Computed values

r2SCAN+rVV10 predicts that monoclinic NiAs2 (nickel diarsenide) (#15) has a ρ_calc of 6.65 g cm⁻³, a decomposition energy ΔE_d (compound minus competing phases) of 112 meV per atom and an E_coh of 3.87 eV atom⁻¹. In the lab, NiAs2 (rammelsbergite, Pnnm) shows a density of 7.091 g/cm³ (300 K).
r2SCAN+D4, averaged at 300 K predicts that triclinic VTe4I (#2) has an avg. m_h* of 0.83 m_0.
r2SCAN+rVV10 predicts that Bi2Se3 (Immm) has a formation energy from the elements of -0.36 eV atom⁻¹. In the lab, Bi2Se3 (R-3m) shows a formation enthalpy of -145.5 kJ/mol (298.15 K).
r²SCAN gives cubic SrRhH3 (#221) a formation energy from the elements of -0.61 eV atom⁻¹.
r2SCAN+rVV10 predicts that monoclinic SnAs2S (#11) has a formation energy from the elements of -0.25 eV atom⁻¹.
r²SCAN predicts that LaLuN2 (R-3m) has an ion-clamped dielectric constant of 12.61.
r²SCAN predicts that Lu3YB4 (P-6m2) (remark: the magnetic order is undecided) has a magnetization M of 0.08 μB per atom.
r2SCAN+rVV10 predicts that hexagonal NaGeP (#186) has a magnetization M of 0.00 μB per atom.
GGA-PBEsol predicts that tetragonal Ca2Pd2H (#123) has an electrical resistivity of a square nanowire 8 nm wide at room temperature of 15.4 micro-ohm cm.
r2SCAN, of the electrons alone, at long wavelengths gives RaSiO3 (Cmc21) a refr. index of 1.696 and a linear birefringence of 0.021.
r2SCAN+rVV10 gives PdNb2S6 (C2/m) a fraction of incident solar radiation absorbed by a flat surface of 65 %, a plasmonic figure of merit −ε′/ε″ at 633 nm of 0.00, a reflectance at 633 nm of 35 %, a visible light transmittance of a film 10 nm thick of 40 %, a polarization contrast in reflectance at 633 nm of 12 points and an imaginary part of the interband dielectric function averaged over 800–2500 nm of 4.7.
r²SCAN predicts that hexagonal Mg5CuHg3 (#193) has a formation energy from the elements of -0.16 eV atom⁻¹.
HSE gives orthorhombic NaAuO2 (sodium aurate) (#63) a calculated lowest direct bandgap of 3.37 eV.
r²SCAN predicts that orthorhombic Y3AsS2 (#71) has a ρ_calc of 5.03 g cm⁻³, a decomposition energy ΔE_d (compound minus competing phases) of -1 meV per atom and a total DOS at the Fermi energy of 0.37 per eV per atom.
DD-RSH-CAM with spin-orbit coupling predicts that Sr2SnSeS3 (Ama2) has a calculated energy gap of 4.08 eV.
r²SCAN gives rhombohedral NaLi6TaO6 (#166) a mean atomic volume of 9.7 Å3/atom.